First-principles data

zero-bias MIM junction of FE ZrO₂(111) (Pca2_1) with Ti(0001) on both sides, 6 cation planes thick, hcp Ti strained to fit the film, single domain, polarization counted from cubic fluorite | HSE06 band edges on the r²SCAN+rVV10 line-up (remark: this method missed its lab check; the electrode is strained by up to 7.4%; an electrode reconstructed; an interface reacted) | Schottky barrier for electrons ΦBn (P away from the contact): 1.32 eV | electron injection barrier at the electrode to which the polarization points: 1.42 eV | hole barrier height for polarization directed away from the interface: 4.19 eV | Φp (P pointing toward the interface): 4.09 eV
Si₂H₆ adsorbate on a hydroxylated α-Al₂O₃(0001) surface with a bridging OH coverage of 15.3 per nm², coverage 0.73 per nm², intact | HSE06-D3//r²SCAN+rVV10 (remark: not checked against measurements) | adsorption energy (negative if bound): -0.50 eV
the reaction SiBr2N(CH3)2* → N(CH3)2* + SiBr2* on Si-terminated tetragonal WSi2(112) | r²SCAN+rVV10//rev-vdW-DF2 (remark: the same calculation in rev-vdW-DF2 missed its lab check) | transition-state energy relative to the adsorbed reactant: 0.30 eV
Mo(321) with adsorbed BH₂Br | RPBE//rev-vdW-DF2 (remark: the same calculation in rev-vdW-DF2 missed its lab check; some starts fell apart, so it may be short-lived) | adsorption energy E_ads (negative = bound): -2.01 eV | E_form (ref. BH₃(g), HBr(g), H₂(g)): -2.81 eV
amorphous InGaZnO_x (In/Ga/Zn molar ratio 1/1/4), O atom (bonded to 4 Zn; 3.67 Å from the defect) at an O vacancy (charge +2; the missing O was bonded to 1 In, 1 Ga and 1 Zn; nearest metals Ga at 1.9 Å, In at 2.1 Å, Zn at 2.3 Å, Zn at 3.2 Å and Zn at 3.3 Å) | DFT (r2SCAN) (remark: not checked against measurements; a learned potential made the glass; includes a lasting rearrangement of the glass; without the cell's charged background, about 0.2 eV higher per unit of positive charge; with the core hole its sign may differ) | initial-state O 1s core-level binding energy shift relative to the O average in the defect-free film: -0.21 eV | ΔEB(O 1s, initial state) with respect to the same site in the defect-free cell: -0.28 eV
hydroxylated monoclinic HfO₂(1̄11) surface (2.3 terminal OH/nm², 2.3 bridging OH/nm²), surface Hf atom (bonded to 6 O and H; 1.9 Å below the adsorbate-free surface's top heavy atom) beside intact adsorbed B2H6, coverage 0.76 per nm² | HSE06 ΔSCF on r²SCAN+rVV10 geometries (remark: its lab check passed, but had no case like this; at best metastable, as a reacted form is lower; less sure for a transition metal in a compound) | Hf 4f7/2 binding energy shift relative to the substrate peak: 0.20 eV
Al₂O₃ on InGaZnO₄ (both amorphous), Al atom (bonded to 4 O at 1.75 to 1.84 Å; 2.3 Å from the defect's centre; 0.7 Å into the amorphous Al2O3 from the interface) at an O vacancy (charge 0; 0.4 Å into the amorphous Al2O3 from the interface) in a stack | HSE06 ΔSCF (remark: atoms' shifts narrowly missed their lab check; one small model of the interface; includes a wider rearrangement of the stack; the frozen core made Al's shifts 12% off in test molecules) | Al 2p core-level shift relative to the same atom in the defect-free structure: -0.24 eV
orthorhombic TiSi₂ (Fddd), Zn-on-Ti substitution, rich limits set by the pure elements or spontaneous vacancies, ignoring other compounds | PBEsol on r²SCAN geometries (remark: not checked against measurements) | defect formation energy of dissolved Zn, Ti-rich chemical potentials, bulk Zn reference: 3.58 eV | defect formation energy of dissolved Zn, Si-rich chemical potentials, bulk Zn reference: 1.57 eV
wurtzite ZnO:Hf with 2.08% cation-site substitution and 2.08% of cation sites vacant for charge compensation, stress-free, one quasi-random Zn46HfO48 cell, single domain | DFT (PBEsol) (remark: not checked against measurements; the gap is narrow, which makes responses unsure) | C11: 190 GPa | C12: 117 GPa | C13: 99 GPa | C33: 186 GPa | C44: 35 GPa
Rh (Fm-3m), I migration by the interstitial mechanism, on the way I takes a site of Rh and pushes that atom out, under 1 bar each of HI and H2, as if the solution stayed dilute and no compound formed | r²SCAN+rVV10 + harmonic transition-state theory on rescaled r²SCAN geometries and vibrations (remark: not checked against measurements; the small cell strains the interstitial, raising its energy; the small cell strains the saddle, raising its energy; one saddle of the network is mostly a move of host atoms, with an assumed prefactor; the barrier differs much at the rougher settings that chose the path) | log10 permeability in atoms/(m·s) at 100 °C: -109.6 | log10 permeability in atoms/(m·s) at 400 °C: -52.9 | log10 permeability in atoms/(m·s) at 800 °C: -26.6
Ga-As bond-breaking step in wet etching of GaAs (modeled by the Ga(OH)₂(H₂O)-AsH₂ cluster) by liquid water, 6 further explicit waters, in pure water, hydrolysis | PBE0-D3(BJ)/SMD//B3LYP-D4 (remark: this method missed its lab check; the metal has fewer neighbors than in many solids, so may react far more easily than its film; the metal may hold too few waters; ωB97M-V's barriers on metals are below measured ones) | Gibbs energy of activation at 25 °C taken as the largest increase from the reactants or any preceding minimum: 69.6 kJ/mol | log10 of the reaction rate per bond in 1/s from the Eyring equation for pure water at 25 °C: 0.6
bare Cu(111), ordered monolayer of the thiol C12H26S (R-SH → RS* + ½ H2, R = dodecyl), 5.21 molecules per nm², 2 per cell | BEEF-vdW on rev-vdW-DF2 geometries (remark: this kind of calculation missed its lab check; without the metal adatoms that real thiolates bind; such changes were mostly too negative) | WF shift vs. uncoated substrate: -1.27 eV
Si(100)-(2×1):F with one F per dimer atom, etch step (*Ge)(*Si)(*SiF)SiF + HF(g) → (*Ge)(*SiF)SiF2 + *SiH (HF breaking the Si-Si back bond; Ge in place of one of the site's Si neighbours), 1.18 nm² cell | transition-state theory on rev-vdW-DF2//r²SCAN+rVV10 (remark: r2SCAN+rVV10 missed its lab check on barriers) | common logarithm of the rate in s⁻¹ per empty site for crossing the barrier from the gas at 1 Torr and 25 °C: -15.1 | common logarithm of the rate in s⁻¹ per empty site for crossing the barrier from the gas at 1 Torr and 250 °C: -7.3 | common logarithm of the rate in s⁻¹ per empty site for crossing the barrier from the gas at 1 Torr and 600 °C: -3.1 | log10(k/s⁻¹) for barrier crossing from the adsorbed state at 25 °C: -11.3 | log10(k/s⁻¹) for barrier crossing from the adsorbed state at 250 °C: -1.2 | log10(k/s⁻¹) for barrier crossing from the adsorbed state at 600 °C: 4.1
reaction SiI* → I* + Si* on Si-terminated MnP-type RhSi(011) (axes b < a < c) | RPBE//rev-vdW-DF2 | transition-state energy relative to the adsorbed reactant: 0.21 eV
tetragonal Pt₅MgP (P4/mmm), r2SCAN structure | LAK | mean Fermi velocity vF: 6.25 ×10⁵ m/s
amorphous InGaZnO₄ generated with a cooling rate of 270 K/ps, Zn atom (bonded to 4 O; 2.48 Å from the defect) at interstitial H (charge +1; as a hydroxyl; nearest metals Zn at 2.4 Å, Zn at 2.5 Å, Ga at 2.6 Å, In at 2.8 Å and Zn at 2.8 Å) | LAK on r²SCAN geometries (remark: such values missed their lab check; a learned potential made the glass; includes a lasting rearrangement of the glass; the sign means little, as η is near 1) | C_Q(⁶⁷Zn): -15.0 MHz
Cl_O in amorphous In-Ga oxide (In:Ga = 1:2), at an O site originally bonded to Ga at 1.79 Å, Ga at 1.83 Å | HSE06 (relaxed in HSE06) (remark: a learned potential made the glass; not checked against measurements; one site in one model) | E_CBM - E(1+/1-): -0.12 eV
wet-etch step in which HCl in water breaks the Si-O bond of the SiO₂ cluster model Si(OSiH₃)₂(OH)-OSiH₃, 3 further explicit waters, etchant at 1 mol/L, its parts already together, direct path with no adduct | B3LYP-D4/C-PCM (remark: this method missed its lab check) | ΔG at 25 °C from the lower to the upper of the two points defining the ωB97M-V barrier: 99.0 kJ/mol
gas-phase electron-impact dissociative ionization SiHBr₃ + e⁻ → H⁺ + SiBr₃ + 2e⁻ | CCSD(T)//ωB97X-D3(BJ) (remark: not checked against measurements) | thermochemical threshold at 0 K: 17.37 eV
tetragonal (P42/nmc) Hf0.5Zr0.5O2 with La on 6.25% of the cation sites and compensating vacancies on 1.56% of the O sites, stress-free, one quasi-random Hf15Zr15La2O63 cell | r²SCAN+rVV10 (remark: the tetragonal cell is distorted, and is tetragonal only on average) | volume per cation site: 34.01 Å³
amorphous WO₃, OH coverage 4.1 nm⁻² (native WOx model), H2 adsorbed on a full inhibitor layer of (dimethylamino)trimethylsilane (bound by SiMe3(NMe2) + H* → SiC3H9* + C2H7N; 2.7 per nm²), 1.46 nm² cell | transition-state theory on rev-vdW-DF2//r²SCAN+rVV10 (remark: r2SCAN+rVV10 missed its lab check on layers' densities and losses; one patch of a glass that a learned potential made) | lg(k_des/s⁻¹), molecular desorption, T = 250 °C: 13.0 | lg(k_des/s⁻¹), molecular desorption, T = 350 °C: 13.0 | lg(k_des/s⁻¹), molecular desorption, T = 450 °C: 12.9
Si dangling bond (backed by three N) near the interface of SiO2 on Si3N4, 6.8 Å into the amorphous Si3N4 from interface 1 | HISS (remark: one site in one model; a metastable level in HSE06; a nearby site is lower; a lower state of another sort isn't counted; the same calculation in HSE06 missed its lab check) | (+1/0) charge transition level above the a-Si₃N₄ VBM: 4.18 eV | (0/-1) charge transition level above the a-Si₃N₄ VBM: 3.93 eV
beta-Ga2O3 (C2/m), N on O's site, on the O site with 3 Ga neighbours at a mean 1.87 Å, net spin 0 μB at charge +1 and 1 μB at charge 0 | DD-r²SCAN (remark: a lower electronic state was found; such values missed their lab check) | energy released on relaxing charge state +1 from the equilibrium geometry of charge state 0 to its own: 2.38 eV | Huang–Rhys factor in charge state +1, starting from the geometry of charge state 0: 30 | ħω_eff, charge state q = +1, along the +1/0 configuration coordinate: 80 meV | ħω_eff, charge state q = 0, along the +1/0 configuration coordinate: 35 meV
complex of added hydrogen and a trivalent silicon center (back-bonded to three C) near the interface in Al₂O₃-covered 4H-SiC(0001), 0.9 Å into the 4H-SiC from interface 1, the Si face, (0001), of 4H-SiC against Al2O3 | HISS (remark: one site in one model; a lower structure may be missing; the same calculation in HSE06 missed its lab check) | binding energy of H relative to a free H atom (positive if bound), charge state 0 before and after binding: 3.83 eV | energy gained on binding a free H atom with the Fermi level at the top of the 4H-SiC valence band: 1.86 eV | H removal energy referenced to the free atom at EF = (Ec + Ev)/2 of 4H-SiC (positive if bound): 3.70 eV | hydrogen binding energy referenced to the isolated atom in the n-type limit (Fermi energy at the CBM of 4H-SiC, positive if favorable): 3.16 eV